r2SCAN+rVV10 run on triclinic C₈H₁₈Br₄Si₂ (P-1) finished: band gap pressure coefficient = -86.4 meV/GPa, calculated band gap volume deformation potential = 0.84 eV, calculated volume deformation potential of the minimum direct band gap = 0.77 eV, inverse volume compressibility = 9.7 GPa
r2SCAN meta-GGA run on monoclinic H4 Pt1 Tl1 (C2/c) finished: closest Pt–H contact distance = 1.65 Å, closest Tl–H contact distance = 2.46 Å
r2SCAN meta-GGA run on tetragonal Cu1 Pd3 Zn2 (P4/mmm) (remark: metallic, and in good metals electrons carry most of the heat) finished: K/G = 4.13, longitudinal wave velocity = 4.58 km/s, transverse elastic wave velocity vt = 1.96 km/s, average speed of sound = 2.22 km/s, Debye temperature = 276 K, κ_min = 0.83 W/m-K
r2SCAN meta-GGA run on orthorhombic Al3 Ir2 Ni1 Ti1 Zr2 (Amm2) finished: imaginary part of the interband dielectric function at 3 eV = 17, imaginary part of the interband dielectric function at 5 eV = 10
r2SCAN+rVV10 run on Y8BiSb5 (I-4) finished: average Bader volume of Y = 18.2 Å^3, average Bader volume of Bi = 41.8 Å^3, average Bader volume of Sb = 40.9 Å^3
r2SCAN+rVV10 run on cubic Cl6 Cs1 Pa1 (F-43m) finished: average Bader volume of Cs = 37.0 Å^3, average Bader volume of Pa = 17.4 Å^3, average Bader volume of Cl = 33.5 Å^3
r2SCAN meta-GGA run on hexagonal Pd1 Si2 Y6 (P-62m) finished: average Bader volume of Y = 19.6 Å^3, average Bader volume of Pd = 38.2 Å^3, average Bader volume of Si = 37.2 Å^3
r2SCAN meta-GGA run on Hf3Rh2Au3 (P-62m) finished: heat of formation = -0.74 eV per atom